{"formula": "Ca2SnSiO6", "sg": "#12", "xc": "PBEsol", "remark": "doubtful: the cell and its end members may not have kept one structure", "energy of mixing from CaSnO3 and CaSiO3 in the Cmcm structure [meV/atom]": 44.42}